Simulation summary

Within ωB97X-D3(BJ), the transition state of the gas-phase oxidative addition WCp2 + SiH2Cl2 → W(SiH2Cl)Cp2Cl (triplet path) is found to have a magnitude of the imaginary frequency of 131 cm-1, a W-H distance (additional bond between the two reactants) of 2.84 Å, a W-H Mayer bond order (additional bond between the two reactants) of 0.14, a C-Si distance (additional bond between the two reactants) of 2.76 Å, a C-Si Mayer bond order (additional bond between the two reactants) of 0.15 and a total Hirshfeld charge on the first reactant's atoms of 0.52 e. Solute Si atoms in cubic ZrC [Fm-3m, no. 225] (rich limits set by the pure elements or spontaneous vacancies, ignoring other compounds) was studied in r2SCAN (remark: this method missed its lab check), where its equilibrium activation energy of diffusion by C vacancies, from its most stable site (Zr-rich) equals 2.53 eV and its equilibrium activation energy of diffusion by C vacancies, from its most stable site (C-rich) equals 3.67 eV. A C atom (in C8H23N2Si; bonded to 3 H and C; 3.9 Å above the adsorbate-free surface's top heavy atom; one of 2 alike) of reacted SiH2(NEt2)2 (turned into C8H23N2Si (with H from the slab, on Ru)) on Ru(0001) slab with H adatoms in threefold fcc sites at full monolayer coverage (coverage 0.63 per nm²) was studied in r²SCAN ΔSCF on r²SCAN+rVV10 geometries (remark: not checked against measurements; other products may be lower), where its initial-state part of the C 1s shift (relative to C bonded to 3 H and C in gaseous SiH2(NEt2)2, after adding the adsorbate-free surface's work function) equals 1.22 eV. C on O's site with added H near the interface of amorphous SiO2 on amorphous InGaZnO4 (model 2) (6.6 Å into the amorphous InGaZnO4 from interface 1) was studied in TASK (remark: one site in one model; one charge is only metastable; a nearby site is lower; a lower state of another sort isn't counted; includes a wider rearrangement of the stack; its depth differs with its charge; the same calculation in HSE06 missed its lab check), where its transition level above valence band of amorphous InGaZnO4 (+3/+2) equals -1.06 eV. Within r2SCAN, a complex of a Mg-for-Si substitution and a Si-on-N antisite (MgSi–SiN) in beta-Si3N4 (charge -1, on the N site with 3 Si at 1.73 Å) (remark: such values missed their lab check) is found to have an initial-state N 1s binding-energy shift from the perfect crystal (one atom 2.0 Å from the defect's centre) of -2.22 eV, an initial-state N 1s binding-energy shift from the perfect crystal (one atom 2.1 Å from the defect's centre) of -2.22 eV, an initial-state N 1s binding-energy shift from the perfect crystal (one atom 2.2 Å from the defect's centre) of -2.13 eV, an initial-state N 1s binding-energy shift from the perfect crystal (one atom 2.9 Å from the defect's centre) of 1.23 eV, an initial-state N 1s binding-energy shift from the perfect crystal (one atom 3.4 Å from the defect's centre) of -0.16 eV and an initial-state N 1s binding-energy shift from the perfect crystal (one atom 3.7 Å from the defect's centre) of -0.52 eV. An Ir-for-Si substitution (IrSi) in cubic Mo3Si [Pm-3n, no. 223] (rich limits set by the pure elements or spontaneous vacancies, ignoring other compounds) was studied in optB86b-vdW on r²SCAN geometries (remark: not checked against measurements), where its solution energy (Mo-rich, Ir from bulk Ir) equals -0.21 eV and its solution energy (Si-rich, Ir from bulk Ir) equals 1.02 eV. S on Ge's site next to a vacancy of Ge in diamond-cubic Ge [Fd-3m] (at the measured lattice, charge +1, spin 1/2, about Cs symmetry, nucleus: Ge with 4 Ge at 2.44 to 2.48 Å, 2.48 Å from the atom with the most spin, mean of 2 alike) was studied in PBEsol on HSE06 geometries (remark: probably depends on the cell's size; sensitive to the k-mesh), where its net spin on the atom (in its Voronoi cell) equals 0.038 electrons. a slab model of the orthorhombic Pca21 ZrO2 (011) surface (free-standing, 12 cation layers) (polar axis c, 1×2 cell, with 1 × (O²⁻ added on the positive face and O²⁻ taken off on the negative face) per 76 Å² cell) was studied in one-shot HSE06 on r²SCAN+rVV10 orbitals and geometries (remark: not checked against measurements; the bare film is only metastable), where its energy change from the bare film (per pair of charges put on the faces, negative if favorable) equals -2.912 eV and its change in ionisation energy from the bare film (from the bulk band edge, mean of both faces) equals -0.17 eV. the aqueous oxidation of the Si-P bond of SiH2(OH)-PH2 (a cluster model of phosphorus-doped silicon) by H2O2 with HF (3 further explicit waters, etchant at 1 mol/L, its parts already together, an alternative to the lowest path found, multistep oxidation) was studied in DLPNO-CCSD(T)/CBS//B3LYP-D4 plus ωB97M-V/SMD solvation (remark: this method missed its lab check), where its Gibbs energy barrier at 25 °C (largest rise from the reactants or any minimum reached first) equals 99.5 kJ/mol. An O atom (bonded to 2 In and 2 Ga; 2.88 Å from the defect) at interstitial H (charge -1; as a hydroxyl; nearest metals Ga at 2.5 Å, In at 2.7 Å, In at 2.8 Å, In at 3.0 Å and In at 3.1 Å) in amorphous indium-gallium oxide (2:1 In:Ga) was studied in r2SCAN (remark: not checked against measurements; a learned potential made the glass; it may ionize in a larger cell; metals trap two of the electrons, and in HSE06 such forms are almost never as stable as charge +1; includes a lasting rearrangement of the glass; without the cell's charged background, about 0.2 eV higher per unit of positive charge; with the core hole its sign may differ), where its initial-state O 1s binding-energy shift (relative to its element's mean in the defect-free film) equals 0.17 eV and its initial-state O 1s binding-energy shift (relative to the same atom without the defect) equals -0.31 eV. An In-for-Sn substitution (InSn) in cassiterite (SnO2) (charge 0, spin 1/2, about Cs symmetry, nucleus: Sn with 6 O at 2.01 to 2.17 Å, 2.17 Å from the atom with the most spin) was studied in r²SCAN on HSE06 geometries (remark: the isotropic part lacks core polarization), where its isotropic ¹¹⁹Sn hyperfine coupling a equals 120 MHz and its axial ¹¹⁹Sn hyperfine coupling b (A∥ = a + 2b) equals 4.74 MHz. Within RPBE//rev-vdW-DF2, adsorbed AlClF on Al/Ru-terminated RuAl(110) (remark: the same calculation in rev-vdW-DF2 missed its lab check) is found to have a formation energy (against Al(s), HCl(g), HF(g) and H2(g)) of -3.40 eV. Within harmonic transition-state theory on optB88-vdW//rev-vdW-DF2, the reaction RhF6* → RhF5* + F* on Si-terminated MnP-type RhSi(011) (axes b < a < c) precovered with 12.6 Si per nm² (1.58 nm² cell) (remark: the same calculation in rev-vdW-DF2 missed its lab check on clean surfaces' barriers; the surface itself rearranges; the layer rearranges into a higher form than its reference, and a lower one may exist; the search may have missed a lower arrangement of the layer; no saddle was found on the path; may be too fast, as any rise to the separated fragments isn't counted; further bonds break past the saddle) is found to have a log10 of the reaction probability per collision from the gas (300 °C) of 0.0. Within transition-state theory on PBEsol with r²SCAN+rVV10's prefactor, an isolated Ir atom on a graphene sheet under 1.5% in-plane biaxial tensile strain (remark: the same calculation in r2SCAN+rVV10 missed its lab check on barriers; only a scale, as the barrier is under 3 kT) is found to have a rate per path of hopping in the easiest direction (250 °C) of 8.4e+10 s⁻¹ and a rate per path of hopping in the easiest direction (400 °C) of 1.5e+11 s⁻¹. Si on Ga's site next to a vacancy of Ga in wurtzite GaN [P63mc] (net spin 1 μB at charge -1 and 0 μB at charge -2) was studied in HISS (remark: such values missed their lab check), where its emission width at 0 K (electron capture at charge -1) equals 0.46 eV and its emission width at 0 K (hole capture at charge -2) equals 0.44 eV. A Co atom (in C12H10Co2O6; bonded to 6 C) of reacted dicobalt hexacarbonyl tert-butylacetylene (rearranged) on clean AlN(10-10) surface (coverage 0.59 per nm²) was studied in r²SCAN ΔSCF on r²SCAN+rVV10 geometries (remark: its lab check passed, but had no case like this; its calibration, in a metal, may not carry over; other products may be lower; less sure, as electrons probably drifted into a level that the hole pulls down; less sure for a transition metal in a compound), where its core-level Co 2p3/2 binding energy (from the vacuum level of the adsorbate-free surface, calibrated to one measured line) equals 785.89 eV. A Ga atom (bonded to 1 H at 1.83 Å and 4 N at 1.97 to 2.02 Å; bonded to the added H; 3.5 Å into the GaN from the interface at the Ga face (0001) of GaN) at interstitial H (charge -1; 2.9 Å into the GaN from the interface at the Ga face (0001) of GaN) in a stack of coherently strained Al0.25Ga0.75N on GaN(0001) was studied in HSE06 ΔSCF (remark: atoms' shifts narrowly missed their lab check; one small model of the interface; the alloy is an ordered stand-in), where its core-level Ga 2p binding-energy shift (relative to the mean line inside the GaN without the defect) equals -0.68 eV. The reaction O-H* + (O)2Al(OiPr)* → (O)3Al* + iPrOH (later ligand exchange; following O-H* + AlMe2(OiPr) → O-AlMe(OiPr)* + CH4 and then O-H* + O-AlMe(OiPr)* → (O)2Al(OiPr)* + CH4; the grafted Al is bonded to two O and one OH of the surface) on hydroxylated (0001) surface of α-Al2O3 with a bridging OH density of 15.3 nm⁻² (1.37 nm² cell) was studied in HSE06-D3(BJ)//r²SCAN+rVV10 (remark: r2SCAN+rVV10 missed its lab check on barriers), where its activation barrier equals 0.74 eV, its reverse barrier (from the adsorbed products) equals 0.31 eV and its overall barrier (largest rise from any state to a later one, desorption included) equals 1.81 eV. O on Sb's site in Al8SbAs7 [F-43m] (an ordered alloy) was studied in DD-RSH-CAM (remark: a charge may not be stable; this method missed its lab check on levels), where its emission width at 300 K (hole capture at charge 0) equals 0.38 eV. near-interface oxygen vacancy in a-Al2O3/a-SiO2 (0.9 Å into the amorphous SiO2 from interface 1, total charge 0, reaction: Si-Si + H2O → Si-OH + H-Si) was studied in r2SCAN (remark: one path at one site in one model; an end point may not be fully relaxed; the path dips below its end; the products have a lower arrangement; not checked against measurements), where its energy of the final state relative to the neutral site alone and H2O in the gas equals 0.37 eV. the CH2CHCH–H bond-breaking step CH2CHCH2* → CH2CHCH* + H* on Ni-terminated δ-Ni2Si(100) (b < a < c) with 11.5 Si nm⁻² preadsorbed (1.05 nm² cell) was studied in harmonic transition-state theory on optB88-vdW//rev-vdW-DF2 (remark: the same calculation in rev-vdW-DF2 missed its lab check on clean surfaces' barriers; the surface itself rearranges; the barrier may be too high, as the path starts above the reactants' lowest state), where its log10 of the forward rate constant in s⁻¹ (200 °C) equals -1.0, its log10 of the forward rate constant in s⁻¹ (300 °C) equals 1.6 and its log10 of the forward rate constant in s⁻¹ (400 °C) equals 3.4. Within RPBE on rescaled r²SCAN geometries, (111) cleavage through a layer of substitutional S on Ir sites in cubic Ir [Fm-3m, no. 225] (3.91 S per nm² or 1 per 4 primitive cells of the plane, neutral cell, cut between atomic planes 2.22 Å apart) (remark: the same calculation in r2SCAN missed its lab check) is found to have a change in the relaxed work of separation per S atom (its segregation energy from the crystal to the new surface, negative if it embrittles) of -2.36 eV and a relative change in the relaxed work of separation (from the pure crystal's) of -34.8 %. gaseous Co(NH2)(cod) (name: amido(1,5-cyclooctadiene)cobalt) was studied in PBE0-D3(BJ)//ωB97X-D3(BJ) (remark: the singlet is spin-contaminated, so the true gap may differ much), where its electronic energy of the singlet relative to the triplet equals 0.44 eV. the reaction NiCp(NO)* + O* → Ni(NO)* + cyclo[CH(O)CHCHCHCH]* on Ni(111) was studied in harmonic transition-state theory on r²SCAN+rVV10//rev-vdW-DF2 (remark: the same calculation in rev-vdW-DF2 missed its lab check on barriers; a ligand is bound by another atom than usual; the barrier may be too low, as DFT didn't follow the whole path; only an estimate, as no saddle converged), where its log10 of the backward rate constant in s⁻¹ (300 °C, per site at unit coverages) equals 4.3. Within HSE06 on r²SCAN geometries, an In atom (bonded to 6 O; to 5 O without the defect; 3.78 Å from the defect) at interstitial H (charge -1; as H on metal; nearest metals Zn at 1.6 Å, Ga at 1.8 Å, Ga at 2.6 Å, Ga at 3.2 Å and In at 3.2 Å) in amorphous In-Ga-Zn oxide (In:Ga:Zn = 1:2:1) (remark: such values missed their lab check, which had only other elements; a learned potential made the glass; usually not the lowest form at this charge; includes a lasting rearrangement of the glass; the sign means little, as η is near 1) is found to have a quadrupole coupling C_Q of ¹¹⁵In of -259 MHz. An O atom (bonded to 1 In and 2 Zn; 3.76 Å from the defect) at an O vacancy holding one H (charge +1; as H on metal; the missing O was bonded to 4 Zn; nearest metals Zn at 2.0 Å, Zn at 2.0 Å, Zn at 2.9 Å, Zn at 2.9 Å and Zn at 3.3 Å) in amorphous 1:3:6 indium-gallium-zinc oxide was studied in r2SCAN (remark: such values missed their lab check; a learned potential made the glass), where its quadrupole coupling C_Q of ¹⁷O equals 5.10 MHz and its field-gradient asymmetry η equals 0.14. Within harmonic transition-state theory on r²SCAN+rVV10//rev-vdW-DF2, cleavage of SiH3CH3* into SiH2CH3* and H* on CsCl-structured RuSi(110) with Ru/Si termination and 13.4 preadsorbed O per nm² (0.97 nm² cell) (remark: the same calculation in rev-vdW-DF2 missed its lab check on clean surfaces' barriers; the layer has a lower arrangement that the search missed; the surface itself rearranges; counts from the reactant's rearranged layer; the top may be too high, as its layer is in a higher form than the reactant's; may include a further rebuilding of the surface; the barrier may be too low, as DFT didn't follow the whole path) is found to have a log10 of the reaction probability per collision from the gas (300 °C, if the layer doesn't block it) of -13.2. Within LDA, layered hexagonal GaN alloyed with Mg and Ti (16.7% and 16.7% of the cation sublattice, respectively), flat layers imposed (clamped to the wurtzite phase's (0001) plane at 0% biaxial strain, one quasi-random Ga32Mg8Ti8N48 cell) (remark: not checked against measurements) is found to have an energy relative to the wurtzite film of 362.9 meV per formula unit. Au migration by the vacancy mechanism in W [Pm-3n] (on W's site, paired with a vacancy of W) was studied in PBEsol on r²SCAN geometries (remark: not checked against measurements), where its migration barrier (in all three dimensions) equals 3.40 eV, its top of the highest hop in which the guest moves (above the lowest guest-vacancy pair) equals 2.26 eV and its solute-vacancy binding energy (positive if they attract) equals 0.49 eV. Within r2SCAN, the 13 O atoms (those within 4 Å of the defect) at an O vacancy (charge +2; the missing O was bonded to 1 Ga and 2 Zn; nearest metals Zn at 2.4 Å, Zn at 2.5 Å, Ga at 3.0 Å, Zn at 3.1 Å and Ga at 3.3 Å) in amorphous In-Ga-Zn oxide (In:Ga:Zn = 1:1:2) (remark: not checked against measurements; a learned potential made the glass; without the cell's charged background, about 0.2 eV higher per unit of positive charge) is found to have a mean initial-state O 1s binding-energy shift (relative to the same atoms without the defect) of 0.20 eV. Within HISS, interstitial H in amorphous In-Hf-Zn oxide (In:Hf:Zn = 3:1:2) (145-atom sample no. 3) (remark: a learned potential made the glass; not checked against measurements) is found to have a transition level below conduction band (+1/-1, between each charge's most stable site, counting only the hydride at -1) of -0.34 eV and a transition level below conduction band (+1/-1, between each charge's most stable site) of 0.00 eV. Within transition-state theory with Eckart tunneling on PW6B95-D3(BJ)//ωB97X-D3(BJ), the protonolysis reaction MoO2F2(g) + H2O2(g) → MoO2(OOH)F(g) + HF(g) (remark: the same calculation in ωB97M-V missed its lab check on rates) is found to have a log10 of the rate constant in cm³ molecule⁻¹ s⁻¹ (100 °C, high-pressure limit) of -19.1, a log10 of the rate constant in cm³ molecule⁻¹ s⁻¹ (200 °C, high-pressure limit) of -18.2, a log10 of the rate constant in cm³ molecule⁻¹ s⁻¹ (300 °C, high-pressure limit) of -17.5 and a log10 of the rate constant in cm³ molecule⁻¹ s⁻¹ (400 °C, high-pressure limit) of -17.0.